Computed values

With hybrid DFT (HSE06), we obtain for a vacancy of Si next to interstitial O in beta-Si3N4 [P63/m] (charge +3, spin 1/2, about C1 symmetry, nucleus: N with 1 N at 1.35 Å and 2 Si at 1.79 to 1.89 Å, 1.35 Å from the atom with the most spin) a principal component of A(¹⁴N) with the smallest absolute value of -4.82 MHz, a ¹⁴N principal hyperfine coupling constant (middle by magnitude) of -5.27 MHz, a largest-magnitude principal value of the ¹⁴N hyperfine tensor of 35.4 MHz and a core-polarization contribution to the ¹⁴N isotropic hyperfine coupling constant of -12.6 MHz.

Calculations on a C_i center in 2H-AlN (charge 0, spin 1, about Cs symmetry, nucleus: N with 1 C at 1.31 Å and 2 Al at 1.81 to 1.86 Å, 1.31 Å from the atom with the most spin) with hybrid DFT (HSE06) (remark: the ground state is unsure) yield a principal component of A(¹⁴N) with the smallest absolute value of 7.27 MHz, a ¹⁴N principal hyperfine coupling constant (middle by magnitude) of -9.75 MHz, a largest-magnitude principal value of the ¹⁴N hyperfine tensor of 26.3 MHz and a core-polarization contribution to the ¹⁴N isotropic hyperfine coupling constant of -17.2 MHz.